Q: What does r2SCAN give for the (11-20) RbMnVCl<sub>6</sub> surface (P312, trigonal) (9.5 Å film) (remark: doubtful: the cells may differ in a second way, such as a distortion that only some of them made, so their differences needn't come from the stated change)?
A: The surface energy σ is 0.16 J/m2.

Task: estimate the BEEF-vdW result for a (11-20)-oriented surface of ScPo (scandium polonide) (P6<sub>3</sub>/mmc, hexagonal) (4.0 Å film) (remark: doubtful: it includes the strain energy of another functional's geometry).
Answer: surface energy σ 0.38 J/m2

Task: estimate the LDA result for the (111) surface of L12 YPd3 (Pm-3m) (7.0 Å film) (remark: doubtful: it includes the strain energy of another functional's geometry).
Answer: surface energy σ 1.77 J/m2

Task: estimate the PBEsol result for the (1 0 0) Ti<sub>2</sub>RuNiGe<sub>2</sub> surface (Pmn2<sub>1</sub>, orthorhombic) (11.4 Å film).
Answer: surface energy σ 2.31 J/m2

Q: What does PET-OMat-S (machine-learned potential) give for the (0 1 0) Mo<sub>3</sub>Ag surface (Cmmm, orthorhombic) (4.3 Å film)?
A: The surface energy σ is 1.86 J/m2.

Q: What does r2SCAN give for the (0 0 1) BaSr<sub>2</sub>Pd surface (Cmcm, orthorhombic) (10.4 Å film)?
A: The surface energy σ is 0.36 J/m2.

Q: What does PBEsol give for the (1 0 1) YGa<sub>6</sub> surface (P4/nbm, tetragonal) (11.6 Å film)?
A: The surface energy σ is 1.04 J/m2.

Q: What does MACE-MPA-0+D3(BJ) (machine-learned potential) give for the (010) surface of Ba2GeO2S2 (P21/m) (9.2 Å film)?
A: The surface energy σ is 0.65 J/m2.

Q: What does vdW-DF2 give for the (1 1 0) CaV<sub>3</sub>O<sub>8</sub> surface (C2/m, monoclinic) (4.7 Å film) (remark: doubtful: it includes the strain energy of another functional's geometry)?
A: The surface energy σ is 0.59 J/m2.

Task: estimate the r2SCAN+D3(BJ)-ATM result for a (0 0 1)-oriented surface of Nb<sub>2</sub>O<sub>3</sub> (niobium(III) oxide) (C2/c, monoclinic) (9.2 Å film) (remark: doubtful: it includes the strain energy of another functional's geometry).
Answer: surface energy σ 2.11 J/m2

Task: estimate the HSE06 result for the (1 1 0) CrCo<sub>2</sub>Ge surface (Fm-3m, cubic) (6.0 Å film) (remark: doubtful: it includes the strain energy of another functional's geometry).
Answer: surface energy σ 2.01 J/m2

Task: estimate the PBEsol result for the (1 0 0) V<sub>8</sub>Mo<sub>4</sub>Cr surface (C2/m, monoclinic) (8.5 Å film).
Answer: surface energy σ 3.31 J/m2

Task: estimate the r2SCAN result for the (1 0 0) CaIrNiP<sub>2</sub> surface (I-4m2, tetragonal) (9.9 Å film).
Answer: surface energy σ 1.05 J/m2

Task: estimate the r2SCAN result for the (1 1 0) L10 VPt surface (17.0 Å film).
Answer: surface energy σ 2.84 J/m2

Task: estimate the LDA+U result for the (1 0 0) ordered Zr<sub>0.5</sub>Ti<sub>0.5</sub>O<sub>2</sub> surface (P-42<sub>1</sub>m, tetragonal) (7.1 Å film).
Answer: surface energy σ 1.44 J/m2

Q: What does rev-vdW-DF2 give for the (1 0 0) Ti<sub>2</sub>Zn<sub>5</sub>Si surface (Pbam, orthorhombic) (10.9 Å film) (remark: doubtful: it includes the strain energy of another functional's geometry)?
A: The surface energy σ is 2.01 J/m2.

Q: What does r2SCAN give for the (11-20) surface of GeC (P-6m2) (8.0 Å film)?
A: The surface energy σ is 1.96 J/m2.

Task: estimate the PBEsol result for the (100) surface of Sr2O5I (C2) (9.1 Å film).
Answer: surface energy σ 0.93 J/m2

Q: What does LDA give for the (10-11) surface of ilmenite-type ZnGeO3 (R-3) (8.2 Å film) (remark: doubtful: it includes the strain energy of another functional's geometry)?
A: The surface energy σ is 1.90 J/m2.

Task: estimate the SevenNet-0 (machine-learned potential) result for the (100) surface of Hg3ZnTe4 (I-42m) (12.8 Å film).
Answer: surface energy σ 0.24 J/m2

Q: What does r2SCAN give for the (1 0 0) Ni<sub>8</sub>SnAs<sub>2</sub> surface (P-1, triclinic) (4.1 Å film)?
A: The surface energy σ is 1.47 J/m2.

Q: What does LDA give for the (010) facet of Ge3 S1 Se1 Te1 (Cm) (d_slab = 7.9 Å) (remark: doubtful: it includes the strain energy of another functional's geometry)?
A: The surface energy σ is 0.41 J/m2.

Task: estimate the PBEsol result for the (0 1 0) SrHOBr surface (C2/m, monoclinic) (4.2 Å film).
Answer: surface energy σ 0.36 J/m2

Task: estimate the HSE06 result for the (100) surface of Rh3Ga (Pmmn) (4.4 Å film) (remark: doubtful: it includes the strain energy of another functional's geometry).
Answer: surface energy σ 1.67 J/m2